Simulation summary

* reduced-density amorphous InGaZnO4 (ρ = 5.24 g cm⁻³), O atom (bonded to 2 Ga and 1 Zn; 2.79 Å from the defect) at an O vacancy with one H 2.5 Å away (charge -1; as H on metal; the missing O was bonded to 1 In and 2 Zn; the metals nearest to the vacant site are Zn at 1.2 Å, In at 1.9 Å, Zn at 2.8 Å, Ga at 3.1 Å and Ga at 3.4 Å): DFT (r2SCAN) (remark: such values missed their lab check; a learned potential made the glass; metals trap two of the electrons, and in HSE06 such forms are almost never as stable as charge +1; the sign means little, as η is near 1) oxygen-17 quadrupolar coupling C_Q 3.72 MHz, η_Q 0.93
* diffusion of the pair of substitutional Cu and a vacancy on Si sites along the (211) twin boundary in C11b WSi2: DFT (r2SCAN) (remark: not checked against measurements) migration barrier along [1-20] 1.65 eV, migration barrier along [21-5] 1.81 eV